{"compound": "MgZn₅O₆", "space_group": "R3", "system": "external pressure of 6 GPa", "method": "HSE06@PBE", "calculated band gap [eV]": 3.00}
{"compound": "Ga₂InBAs₄", "space_group": "Pm", "method": "HSE", "calculated band gap [eV]": 0.44}
{"compound": "GaAlBN3", "space_group": "P3m1", "method": "HSE06@PBE", "calculated band gap [eV]": 4.32}
{"compound": "Si₂CGe", "space_group": "Pm", "system": "external pressure of 3 GPa", "method": "GFN1-xTB (tight binding)", "calculated band gap [eV]": 0.00}
{"compound": "forsterite (Mg2SiO4)", "space_group": "Pnma", "system": "+0.8% uniaxial strain along [100]", "expt.": "unstrained Mg2SiO4 (forsterite, Pnma): band gap 7.8 eV", "method": "r²SCAN", "calculated band gap [eV]": 5.66}
{"compound": "hexagonal molybdenum(IV) telluride", "system": "biaxial ε_∥ = -2%, (0001) plane", "expt.": "unstrained MoTe2 (2H, P63/mmc): band gap 1.0 eV", "method": "rev-vdW-DF2", "calculated band gap [eV]": 0.67}
{"compound": "argutite (germanium oxide)", "system": "external pressure of 10 GPa", "expt.": "GeO2 (rutile, P42/mnm) at ambient pressure: band gap 4.6 eV", "method": "GGA-PBEsol", "calculated band gap [eV]": 2.06}
{"compound": "rutile zinc(II) fluoride", "space_group": "P4₂/mnm", "system": "uniaxial [001] strain of -3%", "expt.": "unstrained ZnF2 (P42/mnm): band gap 7.0 eV", "method": "HSE06@PBE", "calculated band gap [eV]": 6.02}
{"compound": "YHO₂", "space_group": "Pnma", "method": "GGA-PBEsol", "calculated band gap [eV]": 4.67}
{"compound": "InPbAsI₂", "space_group": "P-6m2", "system": "using the YPbAsI₂ cell parameters", "method": "rVV10", "calculated band gap [eV]": 0.00}
{"compound": "corundum-type gallia", "system": "biaxial ε_∥ = +0.5%, (0001) plane", "expt.": "unstrained Ga2O3 (α, corundum, R-3c): band gap 5.1 eV", "method": "HSE06@PBE", "calculated band gap [eV]": 3.88}
{"compound": "Ba3SnTi2O9", "space_group": "P4/mmm", "system": "at 16 GPa", "method": "WC", "calculated band gap [eV]": 1.92}
{"compound": "BiInSb₄Te₉", "system": "two-dimensional crystal, biaxial in-plane strain ε = +0.8%", "method": "HSE06@PBE", "calculated band gap [eV]": 0.74}
{"compound": "AgNiAsBr", "space_group": "R3m", "method": "PBE+SOC", "calculated band gap [eV]": 0.00}
{"compound": "HfZrW₂Mo₂", "space_group": "Imm2", "system": "external pressure of 6 GPa", "method": "rev-vdW-DF2", "calculated band gap [eV]": 0.00}
{"compound": "TiO2", "space_group": "P42/nmc", "system": "on the lattice of HfO2", "expt.": "unstrained TiO2 (phase not stated): band gap 3.0 eV (bulk)", "method": "LDA+U", "calculated band gap [eV]": 2.08}
{"compound": "Rb₂MnHgF₆", "space_group": "Fm-3m", "method": "GGA-PBEsol", "calculated band gap [eV]": 0.00}
{"compound": "BiMnTe3", "space_group": "C2/m", "method": "optB88-vdW", "calculated band gap [eV]": 0.00}
{"compound": "cubic zirconium oxide", "expt.": "band gap 5.8 eV (cubic fluorite, indirect)", "method": "PBE0@PBE", "calculated band gap [eV]": 6.17}
{"compound": "WMoSe2Te2", "space_group": "P3m1", "system": "-1% biaxial strain in the (0001) plane", "method": "GW (G0W0 from PBE)", "calculated band gap [eV]": 0.99}
{"compound": "Ba2ScNbO6", "space_group": "P4/mmm", "system": "+1% uniaxial strain along [110]", "method": "B3LYP", "calculated band gap [eV]": 2.13}
{"compound": "LaScB2O6", "space_group": "R-3", "method": "PBE0", "calculated band gap [eV]": 7.50}
{"compound": "NiCoO₂", "space_group": "R-3m", "system": "using the PtCoO₂ cell parameters", "method": "vdW-DF", "calculated band gap [eV]": 0.00}
{"compound": "GeBiSbTe4", "space_group": "I-4m2", "expt.": "GeBiSbTe4 (trigonal, R-3m): band gap 0.2 eV", "method": "MS2", "calculated band gap [eV]": 0.00}